DFT (r2SCAN) run on monoclinic ordered Hf0.5Ti0.5NbC2 in P2/m, monoclinic finished: calculated density = 8.46 g cm⁻³, ΔE vs. competing phases = 20 meV per atom, cohesive energy = 7.64 eV atom⁻¹, density of states at the Fermi level = 0.31 per eV per atom
r2SCAN+U run on inverse spinel NiGa2O4 in Imma, orthorhombic finished: calculated density = 6.16 g cm⁻³, ΔE vs. competing phases = 6 meV per atom
r2SCAN+rVV10 run on hexagonal ordered AlSb0.75As0.25 in P63mc, hexagonal finished: calculated density = 4.14 g cm⁻³, ΔE vs. competing phases = 24 meV per atom, cohesive energy = 3.61 eV atom⁻¹
DFT (r2SCAN) run on monoclinic ordered Sr0.5Ca0.5UO4 in C2/m, monoclinic finished: calculated density = 7.65 g cm⁻³, ΔE vs. competing phases = 5 meV per atom, cohesive energy = 6.59 eV atom⁻¹
DFT (r2SCAN) run on MgBeF4 in I41/a finished: calculated density = 3.36 g cm⁻³, ΔE vs. competing phases = 81 meV per atom, cohesive energy = 5.09 eV atom⁻¹
DFT (r2SCAN) run on monoclinic strontium protactinium hafnium nitride Sr2Pa3Hf5N10 in C2/m, monoclinic, no spin finished: calculated density = 11.67 g cm⁻³, cohesive energy = 6.84 eV atom⁻¹, density of states at the Fermi level = 0.356 per eV per atom
DFT (r2SCAN) run on tetragonal tungsten germanide WGe2 in I4/mmm, tetragonal finished: calculated density = 12.10 g cm⁻³, ΔE vs. competing phases = 127 meV per atom, cohesive energy = 5.12 eV atom⁻¹, density of states at the Fermi level = 0.19 per eV per atom [experiment: density = 12.1 g/cm³ (MoSi2 type, X-ray density, Ge-rich limit of homogeneity range, X-ray powder diffraction)]
DFT (r2SCAN) run on cubic manganese indium boride Mn3InB in Pm-3m, cubic finished: calculated density = 6.73 g cm⁻³, cohesive energy = 3.80 eV atom⁻¹, density of states at the Fermi level = 0.37 per eV per atom
DFT (r2SCAN) run on trigonal lithium zinc tantalum fluoride LiZn2Ta2F15 in P3c1, trigonal finished: calculated density = 5.11 g cm⁻³, ΔE vs. competing phases = 38 meV per atom, cohesive energy = 4.87 eV atom⁻¹
DFT (r2SCAN) run on Co2AgTe in P-3m1 finished: calculated density = 7.52 g cm⁻³, ΔE vs. competing phases = 297 meV per atom, cohesive energy = 3.42 eV atom⁻¹, density of states at the Fermi level = 0.84 per eV per atom
r2SCAN+rVV10 run on orthorhombic La2ZrTe4Se in Pnma, orthorhombic finished: calculated density = 6.80 g cm⁻³, ΔE vs. competing phases = -6 meV per atom, cohesive energy = 5.09 eV atom⁻¹
r2SCAN+U run on TlY8Mn7O24 in P-1 finished: calculated density = 5.98 g cm⁻³, ΔE vs. competing phases = 47 meV per atom
DFT (r2SCAN) run on tetragonal barium cobalt iridium arsenide BaCoIrAs2 in P4/nmm, tetragonal finished: calculated density = 8.66 g cm⁻³, ΔE vs. competing phases = 19 meV per atom, cohesive energy = 4.62 eV atom⁻¹, density of states at the Fermi level = 0.53 per eV per atom
DFT (r2SCAN) run on trigonal strontium silver selenide Sr2Ag7Se6 in P-31m, trigonal finished: calculated density = 6.52 g cm⁻³, ΔE vs. competing phases = 44 meV per atom, cohesive energy = 3.27 eV atom⁻¹, density of states at the Fermi level = 0.58 per eV per atom
r2SCAN+rVV10 run on tetragonal yttrium scandium rhodium telluride YScRh2Te2 in P-4m2, tetragonal finished: calculated density = 7.64 g cm⁻³, ΔE vs. competing phases = 15 meV per atom, cohesive energy = 5.41 eV atom⁻¹
r2SCAN+rVV10 run on monoclinic Ge3Mo2O12 in C2/c, monoclinic finished: calculated density = 5.64 g cm⁻³, ΔE vs. competing phases = 64 meV per atom, cohesive energy = 5.36 eV atom⁻¹